Calculated properties

orthorhombic TiCoZn2 (#59) by r2SCAN + spin-orbit coupling -> m_orb(Ti) for M ∥ b -0.018 Bohr magnetons, Ti orbital magnetic moment (spin quantization axis along c) -0.007 Bohr magnetons, Co orbital magnetic moment (spin quantization axis along c) 0.058 Bohr magnetons